First-principles data

compound; space group; case; method; remark; net magnetization [Bohr magnetons per atom]
MgMnNi4Au2N2; I4/mmm, tetragonal; -3% (100) biaxial strain, out-of-plane dimension fixed; LDA; not the ground state; 0.35